Q: What does HSE06 give for the (10-10) face of rhombohedral BaBiO<sub>3</sub> (3.6 Å thick film)?
A: The theoretical band gap is 2.38 eV.

Task: estimate the HSE06 result for an isolated sheet of trigonal tin platinum selenide Sn<sub>2</sub>PtSe<sub>6</sub> [P-31m] (2 layers thick).
Answer: theoretical band gap 1.95 eV

Q: What does PBEsol give for the (100) face of orthorhombic InGa<sub>2</sub>As<sub>2</sub>Sb [Imm2] (8.4 Å thick film)?
A: The theoretical band gap is 0.83 eV.

Task: estimate the r2SCAN+rVV10 result for trigonal thorium lead bromide ThPbBr<sub>6</sub> [P-31c].
Answer: theoretical band gap 3.52 eV